DFT results

Crystal  Theory  n-type Schottky barrier [eV]
CuZn(110) on ZrO2(110) (polar orthorhombic hafnia structure)  r²SCAN+rVV10 with HSE06 band edges  1.98